DFT results

At the HSE06-D3(BJ)//r²SCAN+rVV10 level, the reaction SiH4(g) + H* → SiH3* + H2(g) (exchange with a surface group; the molecule's Si atom gives one of its own H atoms to the leaving group, and takes the surface's) at a surface Si atom at a step's edge on hydrogen-passivated silicon (001) 2×1 surface having SB steps without rebonded edge atoms (cell cross-section 4.73 nm² parallel to the surface) (remark: not checked against measurements; a lower path may exist) shows an activation energy with respect to the adsorbed reactant of 2.36 eV, a transition state energy with respect to the isolated reactants of 2.09 eV, a barrier for the back reaction of the adsorbed products of 2.29 eV and an energetic span δE, max(Ej − Ei) with state j after state i, desorption included of 2.36 eV.
At the HSE06-D3(BJ)//r²SCAN+rVV10 level, the reaction O-BCl2* + H2O → O-BCl(OH)* + HCl (co-reactant's ligand exchange; following O-H* + BCl3 → O-BCl2* + HCl; the grafted B is bonded to one O of the surface) on hydroxylated α-cristobalite SiO₂(101) with 4.9 single silanols per nm² (cell cross-section 1.63 nm² parallel to the surface) (remark: r2SCAN+rVV10 missed its lab check on barriers) shows an activation energy with respect to the adsorbed reactant of 0.48 eV, a transition state energy with respect to the isolated reactants of -0.46 eV, a barrier for the back reaction of the adsorbed products of 0.43 eV and an energetic span δE, max(Ej − Ei) with state j after state i, desorption included of 0.49 eV.